## hexagonal Mn3Pt (P63/mmc, No. 194)
rev-vdW-DF2 results
electronic density of states near the Fermi level (within about 0.2 eV): 0.583 states/eV per atom